With HSE12s, we obtain for W4Mo4Cr(001) surface (Fmmm) (slab thickness = 13.2 Å) an average DOS within approximately ±0.2 eV of the Fermi level of 0.584 states/eV per atom.